DFT results

V6RhSi [Pm-3]
functional: PBEsol
remark: doubtful
electron-phonon coupling constant λ: 1.181
electrons' mean free path at 300 K: 1.244 nm

monoclinic TaTiGe2Si2 [C2, monoclinic], on the lattice of ZrTiGe2Si2
functional: PBEsol
electron-phonon coupling constant λ: 0.366
electrons' mean free path at 300 K: 10.24 nm

Mg2Sc6C [Fm-3m], on the lattice of Mg2Sc6O
functional: PBEsol
remark: doubtful
electron-phonon coupling constant λ: 0.559
electrons' mean free path at 300 K: 4.064 nm

orthorhombic ZrV2Mo3 [Cmmm, orthorhombic], on the lattice of TiV2Mo3
functional: PBEsol
electron-phonon coupling constant λ: 0.505
electrons' mean free path at 300 K: 6.393 nm

orthorhombic Ta3HfC4 [Pmmm, orthorhombic], on the lattice of Ta3TiC4
functional: r2SCAN
electron-phonon coupling constant λ: 0.708
electrons' mean free path at 300 K: 5.324 nm

B1 niobium carbide, -1% biaxial strain in the (110) plane
functional: PBEsol
electron-phonon coupling constant λ: 0.777
electrons' mean free path at 300 K: 4.366 nm
observed: unstrained NbC (Fm-3m): electron–phonon coupling constant = 0.61

orthorhombic HfTi2AlC4 [Pmmm, orthorhombic], on the lattice of HfZr2AlC4
functional: PBEsol
electron-phonon coupling constant λ: 0.701
electrons' mean free path at 300 K: 3.251 nm

orthorhombic Ta3MoSnP3 [Amm2, orthorhombic], on the lattice of Ta3MoAsP3
functional: r2SCAN
electron-phonon coupling constant λ: 0.548
electrons' mean free path at 300 K: 3.420 nm

monoclinic Hf2TiZrN4 [P2/m, monoclinic]
functional: r2SCAN
electron-phonon coupling constant λ: 0.901
electrons' mean free path at 300 K: 3.357 nm

bcc molybdenum, -1% uniaxial strain along [110]
functional: PBEsol
electron-phonon coupling constant λ: 0.425
electrons' mean free path at 300 K: 12.88 nm
observed: unstrained Mo (bcc, Im-3m): electron–phonon coupling constant = 0.41 (by McMillan's formula, from McMillan equation with mu* = 0.13)

orthorhombic Ta2WCN2 [Amm2, orthorhombic]
functional: PBEsol
remark: doubtful
electron-phonon coupling constant λ: 0.078
electrons' mean free path at 300 K: 42.93 nm

orthorhombic HfTi3 [Cmcm, orthorhombic]
functional: PBEsol
electron-phonon coupling constant λ: 0.604
electrons' mean free path at 300 K: 2.572 nm

tetragonal rhodium aluminide [P4/mmm, tetragonal]
functional: PBEsol
electron-phonon coupling constant λ: 0.115
electrons' mean free path at 300 K: 55.88 nm

monoclinic Ti2Zr4N3 [Cm, monoclinic], on the lattice of Ti2Nb4N3
functional: r2SCAN
electron-phonon coupling constant λ: 0.607
electrons' mean free path at 300 K: 1.882 nm

Zr3Pt [Pm-3n], on the lattice of Ti3Pt
functional: PBEsol
electron-phonon coupling constant λ: 0.695
electrons' mean free path at 300 K: 3.249 nm

monoclinic TiMoC [Cm, monoclinic]
functional: r2SCAN
electron-phonon coupling constant λ: 0.351
electrons' mean free path at 300 K: 3.792 nm